Computed values

Calculations on a bilayer of GaSe-type In2SSe (S-In-In-Se from the bottom) on GaSe-type In2SSe (Se-In-In-S from the bottom) in AbbA AbbA stacking (stacking order: bottom → top, anions: uppercase) with rev-vdW-DF2 (remark: not checked against measurements; sensitive to the choice of valence shells) yield an E − E(AbbA BccB) of 96.57 meV per unit cell and an interlayer distance between facing atomic planes of 3.702 Å.